Relaxed structures from a DFT study of the etch step *GaF + HCl(g) → *GaF-Cl + H (on 1 N), where Cl is shared with Ga (HCl splitting its H-Cl bond) on GaN(0001), with three F for every four top Ga atoms

They can include metastable forms and reference structures, such as a clean host or a free molecule. Learned potentials proposed many of the starting structures, and made any amorphous part.

A slab (ClF9Ga48H10N48), relaxed in r2SCAN+rVV10 with the first 57 atoms held:
116
Lattice="11.0056 0 0 -5.5028 9.5311 0 0 0 27.5" pbc="T T F"
H 1.827 0.012 6
H -0.903 1.589 6
H 1.827 3.165 6
H 7.33 3.189 6
H 4.599 4.766 6
H 7.33 6.342 6
H 1.827 6.366 6
H -0.903 7.943 6
H 1.827 9.519 6
N 7.339 0.003 7.02
N 4.586 1.589 6.953
N 10.085 1.589 7.02
N 1.836 3.18 7.02
N 7.339 3.174 7.02
N -0.917 4.766 6.953
N 4.582 4.766 7.02
N -3.667 6.357 7.02
N 1.836 6.351 7.02
N -0.921 7.943 7.02
N 4.586 7.943 6.953
N -3.667 9.528 7.02
Ga 3.708 0.068 7.603
Ga 0.917 1.589 7.64
Ga 6.341 1.589 7.603
Ga 3.708 3.109 7.603
Ga -1.795 3.245 7.603
Ga 0.839 4.766 7.603
Ga 6.42 4.766 7.64
Ga -1.795 6.286 7.603
Ga 3.708 6.422 7.603
Ga 0.917 7.943 7.64
Ga 6.341 7.943 7.603
Ga 3.708 9.463 7.603
N 3.668 0 9.559
N 9.171 0 9.559
N 0.917 1.589 9.559
N 6.42 1.589 9.559
N -1.834 3.177 9.559
N 3.668 3.177 9.559
N 0.917 4.766 9.559
N 6.42 4.766 9.559
N -1.834 6.354 9.559
N 3.668 6.354 9.559
N -4.586 7.943 9.559
N 0.917 7.943 9.559
Ga 1.834 0 10.197
Ga 7.337 0 10.197
Ga -0.917 1.589 10.197
Ga 4.586 1.589 10.197
Ga 1.834 3.177 10.197
Ga 7.337 3.177 10.197
Ga -0.917 4.766 10.197
Ga 4.586 4.766 10.197
Ga -3.669 6.354 10.197
Ga 1.834 6.354 10.197
Ga -0.917 7.943 10.197
Ga 4.586 7.943 10.197
N 4.615 1.596 12.118
N 1.825 3.145 12.115
N -0.939 4.744 12.117
N 4.566 4.787 12.116
N -3.677 6.382 12.117
N -0.885 7.934 12.115
N 1.836 0 12.151
N -0.913 1.592 12.181
N 7.334 3.181 12.15
N 1.832 6.354 12.151
N 4.587 7.941 12.186
N 1.83 9.529 12.183
Ga 3.7 -0.001 12.718
Ga 3.668 3.176 12.711
Ga 0.902 4.739 12.719
Ga 6.405 4.791 12.724
Ga -1.833 6.354 12.711
Ga 9.171 0.002 12.843
Ga 0.928 1.577 12.845
Ga 6.424 1.603 12.842
Ga 9.157 3.181 12.84
Ga 3.654 6.351 12.841
Ga 0.922 7.928 12.847
Ga -4.576 7.953 12.842
N 3.667 3.177 14.609
N 0.856 4.658 14.61
N 6.357 4.872 14.613
N -1.834 6.355 14.61
N -1.711 9.529 14.61
N 9.17 0.005 14.809
N 0.969 1.559 14.834
N 6.42 1.646 14.838
N 9.121 3.207 14.832
N 3.62 6.326 14.838
N 0.917 7.885 14.838
N -4.538 7.97 14.842
Ga 4.534 1.633 15.324
Ga 1.898 3.197 15.328
Ga 4.571 4.697 15.328
Ga -0.931 4.831 15.326
Ga -3.602 6.331 15.326
Ga -0.968 7.897 15.329
Ga 2.047 0.002 15.418
Ga 7.322 0 15.433
Ga -0.908 1.605 15.428
Ga 7.233 3.36 15.416
Ga 1.727 6.17 15.418
Ga 4.589 7.934 15.413
F 3.11 1.435 16.651
F 5.452 3.569 16.657
F 2.441 4.538 16.652
F 7.943 4.997 16.654
F -0.045 5.967 16.653
F -2.396 8.098 16.655
F -0.762 1.835 17.168
F 4.671 7.757 17.179
F 1.588 9.514 17.18
H 4.412 8.711 18.819
Cl 4.454 9.253 19.985

A slab (ClF9Ga48H10N48), relaxed in r2SCAN+rVV10 with the first 57 atoms held:
116
Lattice="11.0056 0 0 -5.5028 9.5311 0 0 0 27.5" pbc="T T F"
H 1.827 0.012 6
H -0.903 1.589 6
H 1.827 3.165 6
H 7.33 3.189 6
H 4.599 4.766 6
H 7.33 6.342 6
H 1.827 6.366 6
H -0.903 7.943 6
H 1.827 9.519 6
N 7.339 0.003 7.02
N 4.586 1.589 6.953
N 10.085 1.589 7.02
N 1.836 3.18 7.02
N 7.339 3.174 7.02
N -0.917 4.766 6.953
N 4.582 4.766 7.02
N -3.667 6.357 7.02
N 1.836 6.351 7.02
N -0.921 7.943 7.02
N 4.586 7.943 6.953
N -3.667 9.528 7.02
Ga 3.708 0.068 7.603
Ga 0.917 1.589 7.64
Ga 6.341 1.589 7.603
Ga 3.708 3.109 7.603
Ga -1.795 3.245 7.603
Ga 0.839 4.766 7.603
Ga 6.42 4.766 7.64
Ga -1.795 6.286 7.603
Ga 3.708 6.422 7.603
Ga 0.917 7.943 7.64
Ga 6.341 7.943 7.603
Ga 3.708 9.463 7.603
N 3.668 0 9.559
N 9.171 0 9.559
N 0.917 1.589 9.559
N 6.42 1.589 9.559
N -1.834 3.177 9.559
N 3.668 3.177 9.559
N 0.917 4.766 9.559
N 6.42 4.766 9.559
N -1.834 6.354 9.559
N 3.668 6.354 9.559
N -4.586 7.943 9.559
N 0.917 7.943 9.559
Ga 1.834 0 10.197
Ga 7.337 0 10.197
Ga -0.917 1.589 10.197
Ga 4.586 1.589 10.197
Ga 1.834 3.177 10.197
Ga 7.337 3.177 10.197
Ga -0.917 4.766 10.197
Ga 4.586 4.766 10.197
Ga -3.669 6.354 10.197
Ga 1.834 6.354 10.197
Ga -0.917 7.943 10.197
Ga 4.586 7.943 10.197
N 4.615 1.597 12.117
N 1.825 3.145 12.117
N -0.939 4.744 12.118
N 4.567 4.787 12.116
N -3.677 6.381 12.115
N -0.885 7.935 12.116
N 1.835 0.003 12.151
N -0.913 1.591 12.183
N 7.336 3.181 12.151
N 1.832 6.355 12.151
N 4.588 7.939 12.183
N 1.829 9.529 12.181
Ga 3.699 0 12.718
Ga 3.669 3.176 12.711
Ga 0.902 4.74 12.717
Ga 6.405 4.792 12.725
Ga -1.834 6.354 12.71
Ga 0.926 1.577 12.848
Ga 6.424 1.603 12.84
Ga 9.157 3.18 12.841
Ga 3.655 6.351 12.842
Ga 0.922 7.929 12.848
Ga -4.575 7.954 12.84
Ga 3.668 9.529 12.84
N 3.791 0 14.609
N 3.668 3.177 14.61
N 0.856 4.661 14.608
N 6.359 4.872 14.614
N -1.835 6.355 14.609
N 0.963 1.562 14.848
N 6.419 1.647 14.832
N 9.124 3.203 14.84
N 3.62 6.324 14.837
N 0.916 7.887 14.844
N -4.533 7.972 14.832
N 3.667 9.527 14.801
Ga 4.535 1.633 15.327
Ga 1.9 3.203 15.323
Ga 4.572 4.698 15.328
Ga -0.93 4.834 15.324
Ga -3.604 6.334 15.327
Ga -0.97 7.898 15.326
Ga 7.324 0.003 15.429
Ga -0.917 1.593 15.418
Ga 7.23 3.358 15.419
Ga 1.73 6.172 15.418
Ga 4.595 7.93 15.424
Ga -3.456 9.53 15.421
F 3.114 1.429 16.654
F 5.456 3.561 16.654
F 2.436 4.532 16.654
F 7.944 4.995 16.653
F -0.049 5.957 16.656
F -2.394 8.095 16.653
F 7.118 0.043 17.178
F -0.847 1.75 17.185
F 4.73 7.748 17.171
H 9.608 0.751 18.774
Cl 9.428 0.275 19.956

A slab (ClF9Ga48H10N48), relaxed in r2SCAN+rVV10 with the first 57 atoms held:
116
Lattice="11.0056 0 0 -5.5028 9.5311 0 0 0 27.5" pbc="T T F"
H 1.827 0.012 6
H -0.903 1.589 6
H 1.827 3.165 6
H 7.33 3.189 6
H 4.599 4.766 6
H 7.33 6.342 6
H 1.827 6.366 6
H -0.903 7.943 6
H 1.827 9.519 6
N 7.339 0.003 7.02
N 4.586 1.589 6.953
N 10.085 1.589 7.02
N 1.836 3.18 7.02
N 7.339 3.174 7.02
N -0.917 4.766 6.953
N 4.582 4.766 7.02
N -3.667 6.357 7.02
N 1.836 6.351 7.02
N -0.921 7.943 7.02
N 4.586 7.943 6.953
N -3.667 9.528 7.02
Ga 3.708 0.068 7.603
Ga 0.917 1.589 7.64
Ga 6.341 1.589 7.603
Ga 3.708 3.109 7.603
Ga -1.795 3.245 7.603
Ga 0.839 4.766 7.603
Ga 6.42 4.766 7.64
Ga -1.795 6.286 7.603
Ga 3.708 6.422 7.603
Ga 0.917 7.943 7.64
Ga 6.341 7.943 7.603
Ga 3.708 9.463 7.603
N 3.668 0 9.559
N 9.171 0 9.559
N 0.917 1.589 9.559
N 6.42 1.589 9.559
N -1.834 3.177 9.559
N 3.668 3.177 9.559
N 0.917 4.766 9.559
N 6.42 4.766 9.559
N -1.834 6.354 9.559
N 3.668 6.354 9.559
N -4.586 7.943 9.559
N 0.917 7.943 9.559
Ga 1.834 0 10.197
Ga 7.337 0 10.197
Ga -0.917 1.589 10.197
Ga 4.586 1.589 10.197
Ga 1.834 3.177 10.197
Ga 7.337 3.177 10.197
Ga -0.917 4.766 10.197
Ga 4.586 4.766 10.197
Ga -3.669 6.354 10.197
Ga 1.834 6.354 10.197
Ga -0.917 7.943 10.197
Ga 4.586 7.943 10.197
N 1.849 0.005 12.133
N -0.888 1.562 12.135
N 4.595 1.608 12.132
N 1.821 3.181 12.128
N 7.314 3.182 12.13
N -0.93 4.752 12.128
N 4.583 4.771 12.132
N -3.672 6.37 12.133
N -0.907 7.906 12.135
N 7.332 0.009 12.166
N 1.818 6.358 12.168
N 4.597 7.955 12.179
Ga 3.664 6.362 12.462
Ga 9.167 0.022 12.846
Ga 0.949 1.582 12.838
Ga 6.409 1.609 12.848
Ga 9.163 3.145 12.754
Ga 3.645 3.178 12.786
Ga 0.882 4.741 12.821
Ga 6.427 4.789 12.791
Ga -1.845 6.32 12.831
Ga -4.545 7.963 12.846
Ga 0.899 7.962 12.846
Ga -1.802 9.522 12.759
N 9.115 3.066 14.646
N -1.704 9.52 14.649
N 3.637 3.264 14.675
N 0.851 4.758 14.722
N 6.35 4.836 14.677
N 1.012 1.58 14.789
N 6.397 1.636 14.846
N -1.873 6.257 14.782
N 0.916 7.94 14.774
N -4.54 8.003 14.764
N 3.686 9.53 14.779
Ga 7.335 0.012 15.385
Ga -0.821 1.619 15.4
Ga 4.503 1.674 15.367
Ga 7.307 3.296 15.363
Ga -0.971 7.851 15.402
Ga 2.039 0.01 15.47
Ga 1.836 3.23 15.453
Ga -1.003 4.607 15.452
Ga 7.301 6.362 15.47
Ga 4.629 4.678 15.562
Ga 1.612 6.3 15.586
Ga 4.725 8.083 15.609
N 3.62 6.411 15.873
F 3.082 1.393 16.686
F -0.306 3.145 16.672
F 8.227 4.383 16.681
F -2.427 8.134 16.698
F 5.346 3.398 16.752
F 0.152 6.444 16.794
F 2.345 4.206 16.921
H 3.648 6.358 16.902
F 6.202 6.38 16.936
F 1.863 9.415 17.154
Cl 5.323 9.506 17.328

A slab (ClF9Ga48H10N48), relaxed in r2SCAN+rVV10 with the first 57 atoms held:
116
Lattice="11.0056 0 0 -5.5028 9.5311 0 0 0 27.5" pbc="T T F"
H 1.827 0.012 6
H -0.903 1.589 6
H 1.827 3.165 6
H 7.33 3.189 6
H 4.599 4.766 6
H 7.33 6.342 6
H 1.827 6.366 6
H -0.903 7.943 6
H 1.827 9.519 6
N 7.339 0.003 7.02
N 4.586 1.589 6.953
N 10.085 1.589 7.02
N 1.836 3.18 7.02
N 7.339 3.174 7.02
N -0.917 4.766 6.953
N 4.582 4.766 7.02
N -3.667 6.357 7.02
N 1.836 6.351 7.02
N -0.921 7.943 7.02
N 4.586 7.943 6.953
N -3.667 9.528 7.02
Ga 3.708 0.068 7.603
Ga 0.917 1.589 7.64
Ga 6.341 1.589 7.603
Ga 3.708 3.109 7.603
Ga -1.795 3.245 7.603
Ga 0.839 4.766 7.603
Ga 6.42 4.766 7.64
Ga -1.795 6.286 7.603
Ga 3.708 6.422 7.603
Ga 0.917 7.943 7.64
Ga 6.341 7.943 7.603
Ga 3.708 9.463 7.603
N 3.668 0 9.559
N 9.171 0 9.559
N 0.917 1.589 9.559
N 6.42 1.589 9.559
N -1.834 3.177 9.559
N 3.668 3.177 9.559
N 0.917 4.766 9.559
N 6.42 4.766 9.559
N -1.834 6.354 9.559
N 3.668 6.354 9.559
N -4.586 7.943 9.559
N 0.917 7.943 9.559
Ga 1.834 0 10.197
Ga 7.337 0 10.197
Ga -0.917 1.589 10.197
Ga 4.586 1.589 10.197
Ga 1.834 3.177 10.197
Ga 7.337 3.177 10.197
Ga -0.917 4.766 10.197
Ga 4.586 4.766 10.197
Ga -3.669 6.354 10.197
Ga 1.834 6.354 10.197
Ga -0.917 7.943 10.197
Ga 4.586 7.943 10.197
N 4.616 1.597 12.117
N 1.825 3.145 12.117
N -0.939 4.744 12.118
N 4.567 4.786 12.115
N -3.677 6.381 12.115
N 1.831 6.355 12.15
N -0.885 7.934 12.116
N 1.836 0.003 12.15
N -0.914 1.59 12.185
N 7.335 3.181 12.151
N 4.588 7.939 12.183
N 1.83 9.529 12.183
Ga 3.7 0.001 12.719
Ga 3.67 3.177 12.711
Ga 0.902 4.739 12.718
Ga 6.404 4.793 12.725
Ga -1.835 6.354 12.711
Ga 0.927 1.577 12.847
Ga 6.425 1.603 12.842
Ga 9.157 3.18 12.841
Ga 3.654 6.35 12.839
Ga 0.922 7.928 12.848
Ga -4.575 7.954 12.839
Ga 3.668 9.527 12.844
N 3.792 0.001 14.61
N 3.669 3.178 14.61
N 0.855 4.66 14.609
N 6.358 4.875 14.615
N -1.836 6.355 14.61
N 0.964 1.562 14.846
N 6.421 1.646 14.835
N 9.124 3.204 14.839
N 3.617 6.323 14.83
N 0.916 7.886 14.843
N -4.533 7.973 14.828
N 3.668 9.526 14.81
Ga 4.536 1.635 15.327
Ga 1.901 3.202 15.324
Ga 4.571 4.701 15.33
Ga -0.931 4.834 15.325
Ga -3.606 6.336 15.33
Ga -0.97 7.898 15.326
Ga 7.323 0.001 15.433
Ga -0.915 1.597 15.416
Ga 7.23 3.361 15.419
Ga 1.73 6.171 15.415
Ga 4.596 7.924 15.424
Ga -3.456 9.529 15.417
F 3.113 1.433 16.654
F 5.456 3.561 16.654
F 2.44 4.536 16.653
F 7.945 4.993 16.653
F -0.051 5.957 16.657
F -2.399 8.096 16.651
F 7.097 0.022 17.181
F -0.834 1.77 17.183
F 4.755 7.674 17.162
H 9.964 0.796 18.82
Cl 10.033 0.225 19.971

A slab (ClF9Ga48H10N48), relaxed in r2SCAN+rVV10 with the first 57 atoms held:
116
Lattice="11.0056 0 0 -5.5028 9.5311 0 0 0 27.5" pbc="T T F"
H 1.827 0.012 6
H -0.903 1.589 6
H 1.827 3.165 6
H 7.33 3.189 6
H 4.599 4.766 6
H 7.33 6.342 6
H 1.827 6.366 6
H -0.903 7.943 6
H 1.827 9.519 6
N 7.339 0.003 7.02
N 4.586 1.589 6.953
N 10.085 1.589 7.02
N 1.836 3.18 7.02
N 7.339 3.174 7.02
N -0.917 4.766 6.953
N 4.582 4.766 7.02
N -3.667 6.357 7.02
N 1.836 6.351 7.02
N -0.921 7.943 7.02
N 4.586 7.943 6.953
N -3.667 9.528 7.02
Ga 3.708 0.068 7.603
Ga 0.917 1.589 7.64
Ga 6.341 1.589 7.603
Ga 3.708 3.109 7.603
Ga -1.795 3.245 7.603
Ga 0.839 4.766 7.603
Ga 6.42 4.766 7.64
Ga -1.795 6.286 7.603
Ga 3.708 6.422 7.603
Ga 0.917 7.943 7.64
Ga 6.341 7.943 7.603
Ga 3.708 9.463 7.603
N 3.668 0 9.559
N 9.171 0 9.559
N 0.917 1.589 9.559
N 6.42 1.589 9.559
N -1.834 3.177 9.559
N 3.668 3.177 9.559
N 0.917 4.766 9.559
N 6.42 4.766 9.559
N -1.834 6.354 9.559
N 3.668 6.354 9.559
N -4.586 7.943 9.559
N 0.917 7.943 9.559
Ga 1.834 0 10.197
Ga 7.337 0 10.197
Ga -0.917 1.589 10.197
Ga 4.586 1.589 10.197
Ga 1.834 3.177 10.197
Ga 7.337 3.177 10.197
Ga -0.917 4.766 10.197
Ga 4.586 4.766 10.197
Ga -3.669 6.354 10.197
Ga 1.834 6.354 10.197
Ga -0.917 7.943 10.197
Ga 4.586 7.943 10.197
N 4.615 1.596 12.117
N 1.825 3.145 12.115
N 7.335 3.181 12.15
N -0.939 4.744 12.117
N 4.566 4.787 12.117
N -3.677 6.382 12.116
N -0.885 7.934 12.115
N 1.835 0.001 12.151
N -0.913 1.592 12.182
N 1.833 6.353 12.151
N 4.587 7.94 12.187
N 1.83 9.529 12.181
Ga 3.699 0 12.718
Ga 3.668 3.176 12.711
Ga 0.902 4.739 12.718
Ga 6.405 4.791 12.723
Ga -1.833 6.354 12.711
Ga 9.17 0.002 12.843
Ga 0.927 1.577 12.847
Ga 6.424 1.603 12.84
Ga 9.157 3.18 12.842
Ga 3.654 6.351 12.843
Ga 0.922 7.928 12.845
Ga -4.576 7.954 12.842
N 3.668 3.177 14.61
N 0.857 4.658 14.609
N 6.359 4.872 14.612
N -1.833 6.355 14.61
N -1.711 9.53 14.609
N 9.168 0.004 14.808
N 0.968 1.559 14.837
N 6.419 1.647 14.833
N 9.122 3.206 14.837
N 3.621 6.326 14.844
N 0.917 7.884 14.834
N -4.538 7.97 14.841
Ga 4.535 1.632 15.325
Ga 1.898 3.198 15.329
Ga 4.574 4.696 15.326
Ga -0.93 4.832 15.324
Ga -3.601 6.331 15.327
Ga -0.966 7.898 15.328
Ga 2.048 0.001 15.419
Ga 7.319 0.001 15.428
Ga -0.909 1.602 15.432
Ga 7.232 3.358 15.416
Ga 1.725 6.17 15.419
Ga 4.59 7.936 15.415
F 3.111 1.431 16.653
F 5.457 3.566 16.655
F 2.435 4.529 16.657
F 7.94 5.004 16.656
F -0.042 5.966 16.651
F -2.394 8.099 16.654
F -0.774 1.804 17.178
F 4.689 7.783 17.182
F 1.558 9.52 17.17
H 3.937 8.473 18.825
Cl 3.446 8.67 19.997
